We ran hybrid DFT (HSE06) on SnTi3 [No. 63] and found that its near-Fermi-level density of states (DOS, window half-width ≈ 0.4 eV) is 0.670 states/eV per atom.